| crystal | space group | system | method | remark | formation energy E_f [eV] |
|---|---|---|---|---|---|
| MgZnO2 | P3m1 | neutral H interstitial, 36-atom simulation cell, with respect to the elemental phases | DFT-PBE | - | 1.57 |
| Ag3Cu3Sn2 | Pm | neutral Sn antisite on the Ag site (site 1 of 3), 32-atom simulation cell, with respect to the elemental phases | DFT-PBEsol | - | 0.83 |
| Sc3NSe3 | P-62m | neutral Sc antisite on the Se site, 28-atom simulation cell, with respect to the elemental phases | DFT (LDA) | doubtful: it includes the strain energy of another functional's geometry | 1.17 |
| SnSi5C6 | P3m1 | neutral H interstitial, 48-atom simulation cell, with respect to the elemental phases | DFT-r2SCAN | doubtful: it includes the strain energy of another functional's geometry | 2.43 |
| lithium indium ditelluride | P3m1 | neutral In antisite on the Te site (next to 3 In and 1 Li), 36-atom simulation cell, with respect to the elemental phases | DFT-PBEsol | - | 1.75 |
| rock-salt yttrium monobismuthide | Fm-3m | neutral Bi vacancy, 32-atom supercell, Y-rich conditions | DFT-PBEsol | - | 1.04 |
| Zn3SeTe2 | I-4m2 | neutral Te vacancy, 30-atom simulation cell, with respect to the elemental phases | MACE-MPA-0 (machine-learned potential) | - | 2.96 |
| VCoSi | F-43m | neutral Co antisite on the vanadium site, 24-atom simulation cell, with respect to the elemental phases | SevenNet-l3i5 (machine-learned potential) | - | 1.14 |
| AuCuSb | Pmm2 | neutral Sb interstitial, 24-atom simulation cell, with respect to the elemental phases | DFT-r2SCAN | doubtful: it includes the strain energy of another functional's geometry | 3.27 |
| GeSSe | - | neutral S antisite on the Se site in a sheet, 36-atom simulation cell, with respect to the elemental phases | PW91 | doubtful: it includes the strain energy of another functional's geometry | -0.21 |
| HfZr2TiO8 | I-4 | neutral Ti vacancy, 48-atom simulation cell, with respect to the elemental phases | RPBE | doubtful: it includes the strain energy of another functional's geometry | 14.41 |
| Sn2SiGe3 | P3m1 | neutral O interstitial, 24-atom simulation cell, with respect to the elemental phases | DFT-r2SCAN | doubtful: it includes the strain energy of another functional's geometry | -2.14 |
| Ge5STe4 | Cm | neutral Ge vacancy (site 2 of 5), 30-atom simulation cell, with respect to the elemental phases | PET-OMAD-S (machine-learned potential) | - | 0.16 |
| CaFeOS | P63mc | neutral Ca vacancy, 32-atom simulation cell, with respect to the elemental phases | DFT-PBEsol | not the ground state | 5.11 |
| InGaMgO4 | R3m | neutral Mg interstitial, 28-atom cell, from the pure elements | SevenNet-l3i5+D3(BJ) (machine-learned potential) | - | 1.94 |
| pyrite-type PtSb2 | Pa-3 | neutral Sb vacancy, 24-atom cell, Sb-rich | rev-vdW-DF2 | doubtful: it includes the strain energy of another functional's geometry | 2.46 |